Simulation summary

HfTiSe<sub>2</sub>Te<sub>2</sub> (space group P3m1) by rVV10 (remark: without LO-TO splitting) -> highest zone-center phonon frequency 264 cm-1